{"formula": "Hf6Pd7Ga16", "sg": "Fm-3m", "xc": "r²SCAN", "V/N [Å^3/atom]": 16.2}